Computed values

Compound, Symmetry, System, Theory, Formation energy [eV]
ScPt5P, P4/mmm, "neutral Sc-on-Pt antisite (Sc_Pt) (11-fold site), 28 atoms per supercell, pure elements as reference", BEEF-vdW, -0.5
CsMg2Cd2As3, P4mm, "neutral As-site vacancy (V_As) (next to 4 Mg), 32 atoms per supercell, pure elements as reference", MACE-MPA-0 (machine-learned potential), 2.5
BaLa2Pt, R-3m, "neutral La-site vacancy (V_La), 28 atoms per supercell, pure elements as reference", r2SCAN meta-GGA, 2.0
CaPtAl, Pbcm, "neutral Pt-on-Al antisite (Pt_Al), 24 atoms per supercell, pure elements as reference", r2SCAN+SOC, 0.4